DFT results

Within hybrid DFT (HSE06), the (311) surface of VRh3 [Pm-3m] (5.7 Å film) is found to have a calculated Eg of 0.00 eV.

Zr2Ti2PdAu [#119] was studied in HISS, where its cell volume per atom equals 18.6 Å³/atom.

A Sc-on-Y substitution in LaY2Pd9 [#123] (1/4 substitution) was studied in hybrid DFT (HSE06), where its substitution energy equals 0.22 eV.

Within OFR2, K3HSe2O8 [#12] is found to have a calculated Eg of 3.67 eV.

A neutral Si vacancy in K3SiTe3 [C2/m] (28-atom cell) was studied in WC, where its calculated largest spacing between adjacent energy levels near the Fermi level equals 0.957 eV and its calculated energy gap between occupied and unoccupied states equals 0.957 eV.

Within DFT (LDA), the (11-20) surface plane of Ir3Co4 [#166] (5.2 Å thick film) is found to have a density of states within about 0.2 eV of the Fermi energy of 1.547 states/eV per atom, a spin polarization around the Fermi energy of -18.38 % and a maximum atom-resolved spin moment of 1.843 μ_B.

Within r2SCAN+D4, a Ga-on-Hg substitution (site 3 of 3) in Cd2Hg3Zn2Te7 [#1] (1/6 substitution) (remark: doubtful: it includes the strain energy of another functional's geometry) is found to have a substitution energy of 0.34 eV.

Within r2SCAN+SOC, a Li-on-Si substitution in hexagonal TaSi2 (5.56% Li doping) is found to have a density of states within about 0.4 eV of the Fermi energy of 0.256 states/eV per atom.

Within optB88-vdW, the (100) surface of ZrTaSi [P4/nmm] (7.6 Å film) is found to have a vacuum work function of 4.25 eV.

Within r2SCAN+SOC, a Ge-on-Si substitution in NbNi9Si2 [#123] (1/8 substitution) (remark: doubtful: it includes the strain energy of another functional's geometry) is found to have a substitution energy of 0.72 eV.

Within PBEsol+DMFT, the (010) surface of Cu3O2F2 [P21/c] (12.0 Å film) is found to have a largest persistent d-electron local moment in the paramagnet of 0.909 μ_B and a maximum instantaneous local moment of a d shell of 0.962 μ_B.

Rb2GeClIBr2 [#71] was studied in hybrid DFT (HSE06), where its formation energy equals -1.34 eV atom⁻¹.